Computed values

BiAlF₆ (R3̄)
functional: TASK
remark: doubtful
direction-averaged hole mass mh (harmonic mean): 8.027 m_0

Be₂Zn₅S₇ (R3m), ε_biax = +1% in the (0001) plane
functional: r²SCAN
direction-averaged hole mass mh (harmonic mean): 0.573 m_0
energy difference ΔE with respect to the unstrained lattice: 1.880 meV/atom
mean in-plane stress σ∥ (positive = tensile): 1.636 GPa

Zn₃STe₂ (P3m1), +0.5% strain applied along the [11̄00] axis
functional: PBEsol+D3
direction-averaged hole mass mh (harmonic mean): 0.266 m_0

C₁₄N₂H₆TeSe (P1)
functional: rVV10
remark: doubtful: the cell isn't fully relaxed
direction-averaged hole mass mh (harmonic mean): 0.628 m_0

GaSeS (P1̄)
functional: LDA
remark: doubtful
direction-averaged hole mass mh (harmonic mean): 1.033 m_0

Sr₂TeBr₂ (R3̄m)
functional: vdW-DF-cx
direction-averaged hole mass mh (harmonic mean): 0.670 m_0
VRH shear modulus G: 12.59 GPa
Young's modulus E in the Hill approximation: 32.42 GPa
elastic modulus C11: 50.12 GPa
elastic modulus C12: 16.38 GPa

MoCl₆ (P3̄1m)
functional: TASK
direction-averaged hole mass mh (harmonic mean): 2.750 m_0

HfGeN₂O (Cc), -1.5% (001) biaxial strain, out-of-plane dimension fixed
functional: r²SCAN
direction-averaged hole mass mh (harmonic mean): 2.684 m_0
energy difference ΔE with respect to the unstrained lattice: 5.337 meV/atom
mean in-plane stress σ∥ (positive = tensile): -2.942 GPa